DFT results

[r2SCAN+SOC] (100) Ta7Nb surface (I4/mmm), 9.3 Å thin film (remark: doubtful): electronic density of states near the Fermi level (within about 0.2 eV) = 1.360 states/eV per atom
[r2SCAN meta-GGA] (010) Au2Ag7Ga2 surface (C2/m), 12.0 Å thin film: electronic density of states near the Fermi level (within about 0.2 eV) = 0.324 states/eV per atom
[GGA-PBEsol] (11-20) BaMg2Zn2Ge2 surface (R-3m), 6.7 Å thin film: electronic density of states near the Fermi level (within about 0.2 eV) = 0.247 states/eV per atom
[GGA-PBEsol] Ta8Rh, (110) surface slab, around 14 Å in thickness: electronic density of states near the Fermi level (within about 0.2 eV) = 0.919 states/eV per atom
[HSE06 hybrid DFT] WTiO4 (I41md), (110) surface, 4.7 Å film: electronic density of states near the Fermi level (within about 0.2 eV) = 0.259 states/eV per atom
[r2SCAN+rVV10] Ba2SrAg (Pnma), (010) surface, 16.6 Å film: electronic density of states near the Fermi level (within about 0.2 eV) = 1.362 states/eV per atom
[r2SCAN+D3(BJ)] Sc2NO (C2/c), (001) surface, 6.7 Å film: electronic density of states near the Fermi level (within about 0.2 eV) = 0.314 states/eV per atom
[HSE06 hybrid DFT] ZrTiPt2Si2 (Pmc21), (010) surface, 7.4 Å film: electronic density of states near the Fermi level (within about 0.2 eV) = 0.500 states/eV per atom
[HSE06 hybrid DFT] (010) MnFe2Co3 surface (Cmmm), 8.0 Å thin film: electronic density of states near the Fermi level (within about 0.2 eV) = 0.324 states/eV per atom, spin polarization near EF = -29.46 %, largest atomic spin magnetic moment = 3.927 Bohr magnetons
[r2SCAN meta-GGA] VRuNiGa (I-4m2), (100) surface, 5.7 Å film: electronic density of states near the Fermi level (within about 0.2 eV) = 0.809 states/eV per atom
[rVV10] (110) B2 uranium antimonide surface, 7.8 Å thin film: electronic density of states near the Fermi level (within about 0.2 eV) = 1.712 states/eV per atom, spin polarization near EF = 81.86 %, largest atomic spin magnetic moment = 2.713 Bohr magnetons
[r2SCAN meta-GGA] BaPd2Ga (R-3m), (11-20) surface, 13.1 Å film: electronic density of states near the Fermi level (within about 0.2 eV) = 0.519 states/eV per atom
[r2SCAN meta-GGA] (100) Mg3Ru surface (I4/mmm), 8.2 Å thin film: electronic density of states near the Fermi level (within about 0.2 eV) = 0.661 states/eV per atom
[HSE06 hybrid DFT] V5Ir (Cmmm), (100) surface, 4.3 Å film: electronic density of states near the Fermi level (within about 0.2 eV) = 0.642 states/eV per atom
[MS-PBEl] Y2Au2Bi (P4/mbm): electronic density of states near the Fermi level (within about 0.2 eV) = 0.521 states/eV per atom
[HSE06 hybrid DFT] (110) Ru4CoAl5 surface (P4/mmm), 4.2 Å thin film: electronic density of states near the Fermi level (within about 0.2 eV) = 0.393 states/eV per atom, spin polarization near EF = -2.33 %, largest atomic spin magnetic moment = 1.656 Bohr magnetons
[WC] W3GeSi5, (110) surface slab, around 9 Å in thickness: electronic density of states near the Fermi level (within about 0.2 eV) = 0.479 states/eV per atom
[HSE06 hybrid DFT] HfZr3VN5 (I4mm) (remark: not the ground state): electronic density of states near the Fermi level (within about 0.2 eV) = 0.190 states/eV per atom, spin polarization near EF = -14.51 %, largest atomic spin magnetic moment = 2.116 Bohr magnetons
[DFT-LDA] (100) TlFeSe2 surface (C2/m), 10.3 Å thin film (remark: not the ground state; doubtful): electronic density of states near the Fermi level (within about 0.2 eV) = 0.684 states/eV per atom
[HSE06 hybrid DFT] Co3Pt4Ni (I4/mmm) (remark: doubtful: the run may have ended in a false, metastable or unconverged electronic or spin state): electronic density of states near the Fermi level (within about 0.2 eV) = 0.383 states/eV per atom, spin polarization near EF = -46.40 %, largest atomic spin magnetic moment = 2.441 Bohr magnetons
[HSEsol] Ta5W4Ru, (110) film, about 9 Å thick: electronic density of states near the Fermi level (within about 0.2 eV) = 0.620 states/eV per atom
[r2SCAN meta-GGA] (0001) Ta3C2 surface (R-3c), 9.9 Å thin film: electronic density of states near the Fermi level (within about 0.2 eV) = 0.602 states/eV per atom
[HISS] PtZnIn, (110) film, about 11 Å thick, with Al for the outermost In: electronic density of states near the Fermi level (within about 0.2 eV) = 0.374 states/eV per atom
[r2SCAN meta-GGA] Pt4SSe4Te3 (Pm), 2D sheet, layer count 2: electronic density of states near the Fermi level (within about 0.2 eV) = 0.231 states/eV per atom